Crystal; Space group; System; Method; Remark; Result; expt.
Al(MeCp)Cl adsorbed on Al/Sc-terminated Al3Sc(111); -; -; r2SCAN+rVV10//rev-vdW-DF2; the same calculation in rev-vdW-DF2 missed its lab check; formation energy (against Al(s), CH4(g), HCl(g) and H2(g)) 4.55 eV; -
(0001) slab in vacuum with 4 cation layers cleaved from bulk wurtzite ZnO (space group P6_3mc); -; 2×2 cell, with 1 × (O²⁻ added on the positive face and O²⁻ taken off on the negative face) per 36 Å² cell; r2SCAN+rVV10; not checked against measurements; "mean cation Bader charge in cation layer 1 (counted from the polarization's positive face) 1.24 e; mean cation Bader charge in cation layer 2 (counted from the polarization's positive face) 1.26 e; mean cation Bader charge in cation layer 3 (counted from the polarization's positive face) 1.26 e; mean cation Bader charge in cation layer 4 (counted from the polarization's positive face) 1.21 e"; -
an isolated pair of neutral Ca and Ru atoms; -; lowest electronic state found, head-on collision, by centre-of-mass energy; scalar-relativistic CCSD(T); not checked against measurements; "distance of closest approach (at 1000 eV) 0.578 Å; distance of closest approach (at 3000 eV) 0.3955 Å"; -
amorphous phase of In-Ga-Zn-O with 5:1:3 cation stoichiometry; -; O atom (bonded to 3 In and 1 Zn at 1.93 to 2.28 Å) (the lower in coupling of 2 such), sample 1, generated by quenching, no defect introduced; r2SCAN meta-GGA; "such values missed their lab check; a learned potential made the glass"; "quadrupole coupling C_Q of ¹⁷O 1.29 MHz; field-gradient asymmetry η 0.27"; -
amorphous InGaZnO4 of low density (5.24 g/cm³); -; "O atom (of a hydroxyl; neighbours Ga at 1.84 Å (which has 4 O), Zn at 2.00 Å (4 O); H at 0.982 Å; 0.98 Å from the defect) at interstitial H (charge +1; as a hydroxyl; nearest metals Ga at 2.3 Å, Zn at 2.6 Å, Zn at 2.8 Å, Ga at 3.3 Å and In at 3.5 Å)"; LAK ΔSCF on r2SCAN geometries; "a learned potential made the glass; without the cell's charged background, about 0.2 eV higher per unit of positive charge"; core-level O 1s binding-energy shift (relative to its element's mean in the defect-free film) 1.95 eV; -
amorphous In-Ga-Zn oxide (In:Ga:Zn = 2:1:2); -; "O atom (neighbours Zn at 1.92 Å (which has 4 O), Zn at 1.94 Å (4 O), In at 2.01 Å (4 O); 3.12 Å from the defect) at an O vacancy (charge +2; the missing O was bonded to 3 In; nearest metals In at 2.5 Å, In at 2.5 Å, In at 2.5 Å, In at 3.3 Å and Zn at 3.4 Å)"; r2SCAN meta-GGA; "not checked against measurements; a learned potential made the glass; includes a lasting rearrangement of the glass; without the cell's charged background, about 0.2 eV higher per unit of positive charge; with the core hole its sign may differ"; "initial-state O 1s binding-energy shift (relative to its element's mean in the defect-free film) 0.20 eV; initial-state O 1s binding-energy shift (relative to the same atom without the defect) 0.34 eV"; -
the reaction BH2F* → BH2* + F* on Ru(0001); -; -; r2SCAN+rVV10//rev-vdW-DF2; the same calculation in rev-vdW-DF2 missed its lab check; energy of the transition state relative to the gas-phase reactant -1.18 eV; -
amorphous In-Zn-O with In:Zn = 5:1; -; "O atom (bonded to 2 In and 1 Zn; 2.75 Å from the defect) at an O vacancy (charge 0; the missing O was bonded to 1 In and 2 Zn; nearest metals In at 1.7 Å, Zn at 1.7 Å, Zn at 2.6 Å, In at 3.5 Å and In at 3.6 Å)"; r2SCAN meta-GGA; "not checked against measurements; a learned potential made the glass; with the core hole its sign may differ"; "initial-state O 1s binding-energy shift (relative to its element's mean in the defect-free film) -0.37 eV; initial-state O 1s binding-energy shift (relative to the same atom without the defect) 0.03 eV"; -
gaseous Rh(CO)(PF3); -; name: carbonyl(trifluorophosphine)rhodium; CCSD(T)//ωB97X-D3(BJ); not checked against measurements; "vertical ionization energy 8.24 eV; adiabatic ionization energy 7.59 eV; vertical electron affinity 1.71 eV; adiabatic electron affinity 2.40 eV; anion vertical detachment energy 3.06 eV"; -
an isolated pair of neutral Zn and Tl atoms; -; lowest electronic state found, head-on collision, by centre-of-mass energy; scalar-relativistic MP2; not checked against measurements; distance of closest approach (at 300 eV) 0.916 Å; -
elementary step SiH2F* → SiHF* + H* on the Ru/Si-terminated (110) surface of RuSi in the CsCl structure type; -; -; harmonic transition-state theory on optB88-vdW//rev-vdW-DF2; the same calculation in rev-vdW-DF2 missed its lab check on barriers; "log10 of the forward rate constant in s⁻¹ (200 °C) 8.1; log10 of the forward rate constant in s⁻¹ (300 °C) 9.1; log10 of the forward rate constant in s⁻¹ (400 °C) 9.8; log10 of the backward rate constant in s⁻¹ (300 °C, per site at unit coverages) 10.5"; -
wurtzite CdSe; No. 186; phosphorus-for-selenium substitution; r2SCAN+rVV10; -; "distance from the P atom to its nearest neighbour, Cd (charge 0) 2.51 Å; displacement of the P atom from the lattice site (charge 0) 0.05 Å"; -
Br⁻ formation from gaseous SiFBr2 by electron-induced ion-pair dissociation, leaving SiFBr⁺; -; -; PBE0-D3(BJ)//ωB97X-D3(BJ); not checked against measurements; thermochemical threshold energy at 0 K 8.72 eV; -
AlMe3 adsorbed on TiN(111), with a full layer of NH in the places of the next N; -; not dissociated, surface concentration 1.08E14 cm-2; r2SCAN+rVV10; an idealized termination; "deformation energy of the surface 0.78 eV; deformation energy of the adsorbate 0.80 eV; interaction energy of the deformed adsorbate and surface -2.58 eV; nonlocal dispersion term of the adsorption energy -0.43 eV"; -
the gas-phase reaction AlMe2(NHiPr) → AlMe2 + NHiPr; -; -; CCSD(T)//PBE0-D3(BJ); not checked against measurements; bond dissociation enthalpy at 298 K 433.5 kJ/mol; -
CH2NC* → CH2* + CN* on Si-terminated IrSi(011) (lattice parameters b < a < c); -; -; RPBE//rev-vdW-DF2; not checked against measurements; reaction energy (each species adsorbed separately) 0.30 eV; -
Ta(CH3O)3N adsorbed on N-terminated ε-TaN(10-11); -; -; optB88-vdW//rev-vdW-DF2; the same calculation in rev-vdW-DF2 missed its lab check; formation energy (against Ta(s), CH4(g), H2O(g), NH3(g) and H2(g)) -3.92 eV; -
monoclinic HfO2; P21/c; N on O's site next to a vacancy of O, charge 0, spin 1/2, on the O site with 4 Hf at a mean 2.20 Å and the O site with 3 Hf at a mean 2.08 Å, about C1 symmetry, nucleus: Hf with 7 O at 2.05 to 2.25 Å, 3.37 Å from the atom with the most spin; HSE06 hybrid DFT; "hardly checked against measurements for such a metal; the orbital term is left out, and may be large; the isotropic part lacks core polarization"; "principal ¹⁷⁷Hf hyperfine value (smallest in size) 16.5 MHz; principal ¹⁷⁷Hf hyperfine value (middle in size) 17.1 MHz; principal ¹⁷⁷Hf hyperfine value (largest in size) 18.1 MHz"; -
hydroxylated monoclinic ZrO2(-111), with 4.5 bridging OH per nm²; -; (ethylcyclopentadienyl)(pyrrolyl)ruthenium adsorbed, 1.33 nm² cell; optB88-vdW//r2SCAN+rVV10; not checked against measurements; molecular adsorption energy (negative if bound) -1.71 eV; -
Rh; No. 225; -; RPBE; -; lattice constant a 3.853 Å; a = 3.82 Å (fcc)
gaseous Ru(CO)2; -; name: dicarbonylruthenium; ωB97M-V//ωB97X-D3(BJ); -; "Ru 4d share of the extra electron's orbital in the relaxed anion 49 %; C 2p share of the extra electron's orbital in the relaxed anion 21 %; O 2p share of the extra electron's orbital in the relaxed anion 14 %; C 2s share of the extra electron's orbital in the relaxed anion 10 %; share of the extra electron's orbital in the relaxed anion that lies outside the free atoms' occupied shells 7 %; root-mean-square radius of the extra electron's orbital in the relaxed anion 1.9 Å"; -
amorphous phase of In-Ga-Zn-O with 2:2:1 cation stoichiometry; -; "In atom (bonded to 6 O; 2.79 Å from the defect) at interstitial H (charge -1; as H on metal; nearest metals In at 1.9 Å, In at 2.0 Å, In at 2.8 Å, In at 3.1 Å and In at 3.4 Å)"; r2SCAN meta-GGA; "not checked against measurements; a learned potential made the glass; usually not the lowest form at this charge; without the cell's charged background, about 0.2 eV higher per unit of positive charge; with the core hole its sign may differ"; "initial-state In 1s binding-energy shift (relative to its element's mean in the defect-free film) -0.20 eV; initial-state In 1s binding-energy shift (relative to the same atom without the defect) 0.23 eV"; -
the aqueous cleavage of the Si-C bond of Si(CH2SiH3)2F-CH2SiH3 (a cluster model of SiC or SiCO) by OH⁻; -; 3 further explicit waters, etchant at 1 mol/L, associative path; ωB97M-V/C-PCM//B3LYP-D4; this method missed its lab check; "Gibbs energy barrier at 25 °C (largest rise from the reactants or any minimum reached first) 94.7 kJ/mol; log10 of the Eyring rate per bond in s⁻¹ (25 °C, 1 mol/L of etchant) -3.8"; -
Al0.75Sc0.25N with 12.5% cation-site In doping in the layered-hexagonal (h-BN-type) phase, layers held planar; -; stress-free, Al30Sc12In6N48 SQS supercell, one configuration; r2SCAN+rVV10; -; "mean Bader charge of Al 2.51 e; mean Bader charge of In 1.62 e; mean Bader charge of Sc 1.89 e; mean Bader charge of N -2.24 e"; -
fluorinated rutile SnO2(110), with 4.7 terminal F and 4.7 bridging F per nm²; -; -; r2SCAN+rVV10; a thin slab's edges, which may be those of its other face; "valence band maximum relative to the vacuum level -9.93 eV; conduction band minimum relative to the vacuum level -7.77 eV"; -
Si3≡C• dangling bond near the SiO2/4H-SiC polar-face interfaces, model 3; -; 0.8 Å into the 4H-SiC from interface 2, the C face, (000-1), of 4H-SiC against SiO2, total charge 0, reaction: C• + H2 → C-H + H; HISS; "one path at one site in one model; the same calculation in HSE06 missed its lab check"; "energy of the initial state relative to the neutral dangling bond alone and H2 in the gas 0.80 eV; energy of the transition state relative to the neutral dangling bond alone and H2 in the gas 0.94 eV; energy of the final state relative to the neutral dangling bond alone and H2 in the gas 0.59 eV; reaction energy from separated reactants to separated products 0.13 eV"; -
clean (110) facet of W; -; "Mo(CO)6 adsorbed on a full inhibitor layer of 1,2,4-triazole (bound by triazole → C2H3N3*; 2.7 per nm²), 1.48 nm² periodic slab model"; r2SCAN+rVV10; -; "shortest distance from the molecule's O to the surface's W 2.22 Å; height of the precursor's Mo above the undisturbed layer's top heavy atom 3.1 Å; net Bader charge of the adsorbed molecule -0.19 e"; -
Mg/Ta co-substituted wurtzite AlN with cation-site fractions of 16.7% Mg and 8.33% Ta; -; (0001) film, +3% biaxial strain, one Al36Mg8Ta4N48 SQS; DFT (PBEsol); the same calculation in HSE06 missed its lab check; theoretical band gap (counting any defect levels) 2.08 eV; -
a-SiCN:H with 39 at.% H (modeled as Si36N22C28H54); -; reaction Si-H + CH3OH → Si-OCH3 + H2 of one molecule with one Si-H bond, at one 1.49 Å bond picked for a low transition state, with the attacked Si bonded to 1 H, 2 N and 1 C, and the leaving H to 1 Si, in the product; r2SCAN+rVV10; the glass is a bond-switching model; "Bader charge of the attacked Si 3.02 e; Bader charge of the molecule's O -1.41 e"; -
gas-phase dissociative ionization e⁻ + Ir(hfac)(CO) → Ir(CO) + hfac⁺ (rearranged) + 2 e⁻; -; hfac: hexafluoroacetylacetonato; PBE0-D3(BJ)//ωB97X-D3(BJ); not checked against measurements; thermochemical threshold energy at 0 K 13.79 eV; -
substitutional Ge_(1−x)Si_x (Fd-3m, x = 3.12%, [Si] = 1.4×10²¹ cm⁻³); -; neutral dopants on a regular lattice, r2SCAN cell of the dopant-free crystal, SOC off, L valley used for the CBM; LAK on r2SCAN geometries; not checked against measurements; number of free carriers per dopant in the host's bands 0.00; -
SiO2 on fully strained Si0.75Ge0.25(001) (a_∥ = a_Si); -; Si dangling bond (backed by two Si and one Ge, a model of the Pb1 centre) near the interface, 1.0 Å into the Si0.75Ge0.25 from interface 1, total charge 0, reaction: Si• + H2 → Si-H + H; r2SCAN meta-GGA; "one path at one site in one model; the same calculation in HSE06 missed its lab check"; "energy of the initial state relative to the neutral dangling bond alone and H2 in the gas 0.11 eV; energy of the transition state relative to the neutral dangling bond alone and H2 in the gas 1.34 eV; energy of the final state relative to the neutral dangling bond alone and H2 in the gas 1.25 eV; reaction energy from separated reactants to separated products 1.34 eV"; -